Simulation summary

Task: estimate the hybrid DFT (HSE06) result for the (V_O–W_Hf) defect complex in ordered Hf0.5Zr0.5O2 (No. 7) (polar orthorhombic phase, Hf and Zr in alternate (001) planes, charge +1, spin 1/2, on the O site with 2 Hf and 2 Zr at a mean 2.19 Å, about C1 symmetry, nucleus: O with 1 W at 1.94 Å, 1 Hf at 2.19 Å and 1 Zr at 2.21 Å, 1.94 Å from the atom with the most spin).
Answer: isotropic ¹⁷O hyperfine constant A_iso -0.16 MHz, anisotropic part b of the ¹⁷O hyperfine interaction (A∥ = a_iso + 2b) -7.44 MHz, nuclear quadrupole coupling constant of ¹⁷O 3.07 MHz, asymmetry parameter η 0.38, spin-up minus spin-down electron count in the atom's Voronoi cell 0.052 electrons and p-orbital spin population in the atom's PAW sphere 0.017 electrons